Computed values

formula; space group; system; functional; average outward displacement of the defect's nearest neighbors [angstrom]; maximum displacement of a host atom from its unrelaxed position [angstrom]
B4PAs2Sb; R3m; neutral B-on-Sb antisite, 32-atom cell; r2SCAN; -0.349; 0.351
NbHfN₂; Pbcm, #57; neutral niobium-on-hafnium antisite (Nb_{Hf}), supercell size: 32 atoms; r2SCAN; -0.018; 0.032